DFT results

1. full-Heusler AlCo2Fe, Ga dopant on a Fe site (Ga_Fe), sublattice concentration 1/8: DFT-LDA (remark: doubtful: the average over energy may be far from the value at the Fermi level itself, and can even change the other way) spin polarization near E_F -12.52 %
2. tetrataenite (FeNi), (110)-oriented surface, film 8.7 angstroms in thickness: WC (remark: doubtful) spin polarization near E_F -49.76 %